We ran LAK on r2SCAN geometries on a Ga atom (neighbours O at 1.87, 1.87, 1.95, 1.98 and 2.20 Å; nearest metal Ga at 2.89 Å; 2.14 Å from the defect) at an O vacancy (charge +2; the missing O was bonded to 2 In and 2 Ga; nearest metals Ga at 2.0 Å, Ga at 2.1 Å, In at 2.4 Å, In at 2.5 Å and Ga at 3.2 Å) in amorphous In-Ga mixed oxide with a molar In-to-Ga ratio of 1:1 (remark: such values missed their lab check; a learned potential made the glass) and found that its C_Q (e²qQ/h) of ⁷¹Ga is -24.7 MHz and its EFG tensor asymmetry is 0.08. When the elementary step Al(N(CH₃)₂)2Br(ads) → Al(N(CH₃)₂)2(ads) + Br(ads) on ZrAl₃(110) (D0₂₃ structure, Al termination) is calculated with RPBE//rev-vdW-DF2, the Ea from the adsorbed reactant is 0.15 eV and the apparent activation energy relative to the gas-phase reactant is -1.36 eV.